[RPBE//rev-vdW-DF2] SiF2I adsorbed on Si/Ti-terminated C54-TiSi2(131) (axes a < b < c) (remark: the same calculation in rev-vdW-DF2 missed its lab check): reaction energy of formation from gaseous HF, SiH₄, HI and H₂ = -3.98 eV
[RPBE//rev-vdW-DF2] BOC(CH3)(CHC(CH3)(O)) adsorbed on Co(0001) (remark: the same calculation in rev-vdW-DF2 missed its lab check; some starts fell apart, so it may be short-lived): reaction energy of formation from gaseous BH₃, H₂O, CH₄ and H₂ = 5.80 eV
[r2SCAN+rVV10//rev-vdW-DF2] CH2C(C)O adsorbed on Rh(111) (remark: the same calculation in rev-vdW-DF2 missed its lab check; the slab's lower magnetic state isn't used): formation energy E_f with respect to gaseous CH₄, H₂O and H₂ = 3.99 eV
[HISS] O_i in amorphous Ga₂O₃, peroxide configuration when the defect charge is 0, one O coordinated to Ga at 2.07 and 2.08 Å, the other to Ga at 1.92 and 1.96 Å, Fermi energy at the conduction band edge, relative to ½O₂ (remark: a learned potential made the glass; not checked against measurements, and a related check on crystals missed; a single hole may be bound too weakly; one site in one model): charged-state formation energy (q = -1) = -0.99 eV
[HSE06] oxygen vacancy in 1:2:1 amorphous In-Ga-Zn oxide (In:Ga:Zn cation ratio), mean over 3 sites with 3 Ga around the O site, Fermi level at the conduction band minimum, against ½O2 (remark: a learned potential made the glass; not checked against measurements): charged-state formation energy (q = +2) = 4.37 eV, charged-state formation energy (q = 0) = 3.76 eV
[optB88-vdW//rev-vdW-DF2] CH₃N(CH₂)CHCHN(CH₂)CH₃ adsorbed on Ni-terminated δ-Ni₂Si(100) (axes b < a < c) (remark: the same calculation in rev-vdW-DF2 missed its lab check): formation energy E_f with respect to gaseous CH₄, NH₃ and H₂ = 5.06 eV
[HISS] O interstitial in amorphous In-Ga-Zn-O (In:Ga:Zn = 2:3:1), peroxide configuration when the defect charge is 0, one O coordinated to In at 2.16 and 2.26 Å, the other to In at 2.16 and 2.24 Å, Fermi energy at the conduction band edge, relative to ½O₂ (remark: a learned potential made the glass; not checked against measurements, and a related check on crystals missed; one site in one model): charged-state formation energy (q = 0) = 1.01 eV, charged-state formation energy (q = -2) = -2.66 eV
[r2SCAN+rVV10//rev-vdW-DF2] Mo(110) with adsorbed CH₂NC (remark: the same calculation in rev-vdW-DF2 missed its lab check): formation energy E_f with respect to gaseous CH₄, NH₃ and H₂ = 2.11 eV
[rev-vdW-DF2] cyclo[C(CH2CH3)(Si)CHCHCHCH] adsorbed on Ni/Si-terminated NiSi(111) (remark: this method missed its lab check): formation energy E_f with respect to gaseous CH₄, SiH₄ and H₂ = 5.26 eV
[r2SCAN+rVV10//rev-vdW-DF2] cyclo[C(C)CCHCHCH]* on Ru(0001) (remark: the same calculation in rev-vdW-DF2 missed its lab check): formation energy ΔEf with respect to gaseous CH₄ and H₂ = 6.76 eV
[r2SCAN] an O vacancy near the interface of SiO2 on Si0.75Ge0.25(110) strained to Si, 0.6 Å into the amorphous SiO2 from interface 2, at a site bonded to 2 Si, Fermi level at the VBM of Si0.75Ge0.25, against O2 molecules (remark: one site in one model; not converged with the cell's size; not checked against measurements): ΔHf (q = +2) = 7.82 eV
[RPBE//rev-vdW-DF2] ring-C6 adsorbed on Si-terminated tetragonal WSi2(112), ring-C6: a ring of bare carbon atoms (remark: the same calculation in rev-vdW-DF2 missed its lab check; the surface itself rearranges; a pose that displaces a surface atom is lower): formation energy ΔEf with respect to gaseous CH₄ and H₂ = 13.57 eV
[HSE06] absorbed moisture (a single H2O, molecular or as two -OH groups) in amorphous indium-gallium-zinc oxide with a metal atom ratio of 10:1:1, at a site beside a void where it rests at charge 0 as two hydroxyls, with O bonded to In at 2.12 Å, In at 2.14 Å, and O bonded to In at 2.12 Å, In at 2.18 Å, Fermi level at the conduction band minimum, against water vapour (remark: a learned potential made the glass; not checked against measurements, and a related check on crystals missed; without dispersion; one site in one model): charged-state formation energy (q = 0) = -1.20 eV
[HISS] (O₂)_i in amorphous In–Ga–Zn–O (In:Ga:Zn = 1:3:6), EF = E_CBM, with respect to O₂(g), site bordering a void, geometry at charge 0: spin-triplet O₂, both O atoms without metal bonds (remark: a learned potential made the glass; not checked against measurements, and a related check on crystals missed; without dispersion; one site in one model; includes a lasting rearrangement of the glass): charged-state formation energy (q = -1) = -0.36 eV, charged-state formation energy (q = -2) = -1.45 eV
[HSE06] an O vacancy near the interface of amorphous Al2O3 on amorphous SiO2, 4.5 Å into the amorphous SiO2 from interface 2, at a site bonded to 2 Si, Fermi level at the VBM of amorphous Al2O3, against O2 molecules (remark: one site in one model; not checked against measurements): ΔHf (q = +1) = 2.65 eV, ΔHf (q = 0) = 5.58 eV
[HSE06] F interstitial in amorphous Ga-Zn-O (Ga:Zn = 5:1), site where it relaxes to a fluoride ion in the -1 charge state, d(F–Ga) = 1.95, 2.08, 2.28 Å, EF = EC, μ_F = ½E(F₂) (remark: a learned potential made the glass; not checked against measurements; one site in one model): charged-state formation energy (q = -1) = -3.60 eV